r²SCAN+rVV10 predicts that a (10-1)-oriented surface of rhodium tin arsenide (Rh2SnAs) in P21, monoclinic has a work function Φ of 4.6 eV. DFT (r2SCAN) predicts that the point defect H_i in hafnium niobium nitride (HfNb11N20) in Pm, monoclinic (remark: in a cell of 32 atoms) has a binding energy of a single interstitial H atom of 1.55 eV and a relaxation volume of one H interstitial of 1.5 Å³.